Compound; Space group; lab value; Functional; Computed bandgap energy [eV]
Zn3Ba4F14; P-62m, #189; -; HSE06; 7.42
Al4C2SeS; I-4; -; GW (G₀W₀@r2SCAN); 2.72
AgNaBr4; P21/c, #14; -; HSE06; 1.09
Cs2Ce(AsO4)2; I41/amd; -; HSE06; 3.05
EuPb2SbO6; R-3, #148; -; r²SCAN; 0.48
Sr5As3F; I4/mcm, #140; -; HSE06; 1.45
SiO2; P21/c, #14; SiO2 (phase not stated): band gap = 9.0 eV (300 K); HSE06; 7.50
Zr2CI2; P-3m1, #164; -; HSE06; 0.00
Tl2H2F5; P-1, #2; -; HSE06; 3.54
HfPbS3; Pnma, #62; -; HSE06; 2.16
ordered Sr2Sb0.5As0.5; P4/mmm, #123; -; HSE06; 0.00
Rb2TlSbO4; I-4; -; HSE06; 3.68
HfAu3NaTe4; P-43m, #215; -; HSE06; 1.41
La6Ge3N2; I4/mmm, #139; -; HSE06; 0.00
NiMgCs2Cl6; P-3m1, #164; -; HSE06; 4.52
SrZn2GaAl; I4mm; -; r²SCAN; 0.00